Simulation summary

crystal & space group & case & functional & surface energy [J m⁻²] \\
\hline
(110)-oriented half-Heusler LiZnAs surface & F$\bar{4}$3m, #216 & 16.6 Å slab & HSE & 0.55 \\